GGA-PBEsol predicts that Co4P4SeS3 (R3) (-1.2% (10-10) biaxial strain) has a static dielectric constant of 27.2. evGW@r2SCAN predicts that GaAl2As2Sb (I-4m2) has a calculated smallest direct gap of 2.125 eV.